Computed values

compound & symmetry & system & theory & remark & result \\
\hline
Ta2Co & I4/mcm & -1% biaxial strain in the (110) plane & vdW-DF-cx & doubtful: the average over energy may be far from the value at the Fermi level itself, and can even change the other way & D(E) averaged from about 0.2 eV below to about 0.2 eV above E$_{F}$ 0.837 states/eV per atom \\
Sr$_{2}$MnSeO$_{6}$ & #87 & using the Sr$_{2}$MnTeO$_{6}$ cell parameters & PET-OMat-S (machine-learned potential) & without LO-TO splitting & highest Γ-point phonon frequency 576 cm^-1 \\
ScAl$_{3}$N$_{4}$ & #156 & +0.5% (0001) biaxial strain & r2SCAN+rVV10 & - & E$_{strain}$ 0.614 meV/atom; average in-plane normal stress (+ tensile, − compressive) 1.790 GPa \\
BaYZn4 & Immm & - & DFT-HSE06 & doubtful: it relaxed to a cell whose proportions differ from the given one's by over 8% & D(E) averaged from about 0.2 eV below to about 0.2 eV above E$_{F}$ 0.662 states/eV per atom \\